{"compound": "Li4NbFe3O12 (lithium niobium iron oxide)", "space_group": "P2, No. 3", "system": "neutral Li-on-Fe antisite (site 3 of 3), 40-atom cell", "method": "r²SCAN", "remark": "not the ground state", "mean outward shift of the defect site's first shell of neighbours [Å]": 0.195, "largest shift of a host atom [Å]": 0.311}